First-principles data

When TaGe [P213] is calculated with PBEsol, the formation enthalpy is -0.37 eV atom⁻¹.